Computed values

- InGaZnO₄ with an amorphous structure, O atom (bonded to 1 In, 2 Ga and 1 Zn at 1.86 to 2.37 Å), quenched structure 4, no defects: LAK on r2SCAN geometries (remark: such values missed their lab check; a learned potential made the glass; the sign means little, as η is near 1) ¹⁷O quadrupolar coupling constant C_Q 2.81 MHz